Simulation summary

Task: estimate the HSE06 result for C_i in polar orthorhombic ZrO2 (remark: a lower state may be missing; this method missed its lab check).
Answer: highest stable charge 4 e and lowest stable charge -2 e

Task: estimate the r²SCAN+rVV10 with HSE06 band edges result for Zn on Mo's site in 2H-MoSe2 (P63/mmc).
Answer: highest stable charge 1 e and lowest stable charge -2 e

Task: estimate the r²SCAN with HSE06 band edges result for In_Al in Al7BN8 (Cm, #8) (ordered alloy, Wyckoff position 4b, coordinated by 4 N at an average distance of 1.90 Å) (remark: a further charge may be stable).
Answer: highest stable charge 2 e

Q: What does HSE06 give for Mg_i in monoclinic HfO2 (P21/c, #14) (remark: the carriers may be the host's own; a lower state may be missing; a further charge may be stable; this method missed its lab check)?
A: The highest stable charge is 2 e and the lowest stable charge is 0.00 e.

Q: What does HSE06 give for Hf_Al in YAl3N4 (Cm, #8) (ordered compound, not a random alloy, Wyckoff site 2a, 4 × N at d_avg = 1.95 Å) (remark: a further charge may be stable; this method missed its lab check)?
A: The highest stable charge is 1 e and the lowest stable charge is 0.00 e.

Task: estimate the dielectric-dependent range-separated hybrid r²SCAN result for As_S in free-standing monolayer 1T-PtS2.
Answer: highest stable charge 1 e and lowest stable charge -1 e

Task: estimate the DD-RSH-CAM result for Ag_i in monoclinic Ga2O3 (remark: a lower state may be missing; the carriers may be the host's own; a charge may not be stable; a further charge may be stable; this method missed its lab check).
Answer: highest stable charge 5 e

Task: estimate the r²SCAN with HSE06 band edges result for F_i in ceria (CeO2) (remark: a lower state may be missing; the guest may have taken a host atom's site; a charge may not be stable; a further charge may be stable).
Answer: highest stable charge 3 e

Q: What does HSE06 give for Mg_Ge in argutite (GeO2) (remark: a further charge may be stable)?
A: The highest stable charge is 0.00 e and the lowest stable charge is -2 e.

Task: estimate the HSE06 result for complex of Re_Mo and a nearby H adatom in unsupported monolayer 2H-MoTe2.
Answer: highest stable charge 2 e and lowest stable charge -1 e

Task: estimate the DD-RSH-CAM result for Mn_Ti in anatase TiO2 (I41/amd, #141) (remark: this method missed its lab check).
Answer: highest stable charge 3 e and lowest stable charge -1 e

Q: What does DD-RSH-CAM give for Si_N in ScAl7N8 (Cm, #8) (ordered compound, not a random alloy, Wyckoff site 2a, 4 × Al at d_avg = 1.94 Å) (remark: a charge may not be stable; the carriers may be the host's own; this method missed its lab check)?
A: The highest stable charge is 7 e.

Q: What does HSE06 give for Li_i in WO3 (P21/c, #14) (remark: a lower state may be missing; this method missed its lab check)?
A: The highest stable charge is 1 e and the lowest stable charge is 0.00 e.

Q: What does r²SCAN with HSE06 band edges give for Zn_i in CuAu-ordered GaAlAs2 (alloy with an ordered atomic arrangement) (remark: a further charge may be stable; a lower state may be missing)?
A: The highest stable charge is 2 e and the lowest stable charge is 0.00 e.

Q: What does DD-RSH-CAM give for vanadium at the Ge position in zinc blende GeSi (remark: this method missed its lab check)?
A: The highest stable charge is 0.00 e and the lowest stable charge is -1 e.

Q: What does DD-RSH-CAM give for In on Sn's site in rutile SnO2 (P42/mnm) (remark: a lower state may be missing; the carriers may be the host's own; a charge may not be stable; a further charge may be stable; this method missed its lab check)?
A: The highest stable charge is 1 e.

Task: estimate the HSE06 result for Ir_Y in cubic Y2O3 (Ia-3, #206) (lattice site of multiplicity 8 and Wyckoff letter a, bonded to 6 O, bond lengths averaging 2.28 Å).
Answer: highest stable charge 3 e and lowest stable charge -2 e

Task: estimate the DD-RSH-CAM result for interstitial Cl in Ta3N5 (Cmcm) (remark: a lower state may be missing; this method missed its lab check).
Answer: highest stable charge 1 e and lowest stable charge -1 e

Task: estimate the DD-RSH-CAM result for Se on O's site in B-Ta2O5 (C2/c) (on the 8f site with 2 Ta neighbours at a mean 1.92 Å) (remark: a further charge may be stable).
Answer: highest stable charge 6 e and lowest stable charge 0.00 e

Q: What does DD-RSH-CAM give for Cu_Ga in wurtzite GaN (remark: this method missed its lab check)?
A: The highest stable charge is 1 e and the lowest stable charge is -1 e.

Task: estimate the HSE06 result for Ta_In in zinc blende InAs (F-43m, #216) (remark: a further charge may be stable; this method missed its lab check).
Answer: highest stable charge 2 e and lowest stable charge 0.00 e

Task: estimate the HSE06 result for W_i in 4H-SiC (P63mc, #186) (remark: a lower state may be missing; a charge may not be stable; this method missed its lab check).
Answer: highest stable charge 4 e

Task: estimate the DD-RSH-CAM result for Ge_Y in YAG (Y3Al5O12) (remark: a further charge may be stable; this method missed its lab check).
Answer: highest stable charge 1 e and lowest stable charge -1 e

Q: What does HSE06 give for H_F in rhombohedral YOF (R-3m, #166)?
A: The highest stable charge is 2 e.

Q: What does r²SCAN with HSE06 band edges give for Cr_Mg in MgAl2O4 spinel (Fd-3m, #227) (remark: a charge may not be stable; the carriers may be the host's own; this method missed its lab check)?
A: The highest stable charge is 4 e.

Task: estimate the DD-RSH-CAM result for C_O in ferroelectric LiNbO3 (remark: a further charge may be stable).
Answer: highest stable charge 4 e and lowest stable charge -2 e

Q: What does r²SCAN with HSE06 band edges give for Co_i in InAl7N8 (Cm, #8) (alloy with an ordered atomic arrangement) (remark: a lower state may be missing; a further charge may be stable)?
A: The highest stable charge is 3 e and the lowest stable charge is -1 e.

Task: estimate the DD-RSH-CAM result for Er_Si in sinoite (Si2ON2) (remark: the carriers may be the host's own; a charge may not be stable; this method missed its lab check).
Answer: highest stable charge 3 e

Q: What does r²SCAN with HSE06 band edges give for Ge_Si in α-quartz SiO2 (P3221, #154)?
A: The highest stable charge is 0.00 e and the lowest stable charge is -2 e.

Task: estimate the HSE06 result for C on In's site in free-standing monolayer InSe.
Answer: highest stable charge 1 e and lowest stable charge -1 e

Q: What does HSE06 give for P_i in zinc blende AlAs (remark: a lower state may be missing; the guest may have taken a host atom's site; a further charge may be stable; this method missed its lab check)?
A: The highest stable charge is 1 e.

Task: estimate the DD-RSH-CAM result for interstitial Cr in alpha-Al2O3 (R-3c) (remark: a lower state may be missing; the guest may have taken a host atom's site; a further charge may be stable; the carriers may be the host's own; a charge may not be stable; this method missed its lab check).
Answer: highest stable charge 4 e